First-principles data

At the DFT (r2SCAN) level, YScTeO6 [P-31c] shows an rms vibrational amplitude of oxygen in the c direction at 298 K of 0.082 Å and an rms displacement of O perpendicular to c at 298 K of 0.077 Å.
According to DFT (r2SCAN), CuCd2InS4 [I-42m] has an rms vibrational amplitude of copper in the c direction at 298 K of 0.139 Å, an rms displacement of Cu perpendicular to c at 298 K of 0.138 Å, an rms vibrational amplitude of cadmium in the c direction at 298 K of 0.121 Å, an rms displacement of Cd perpendicular to c at 298 K of 0.126 Å, an rms vibrational amplitude of indium in the c direction at 298 K of 0.107 Å and an rms displacement of In perpendicular to c at 298 K of 0.109 Å.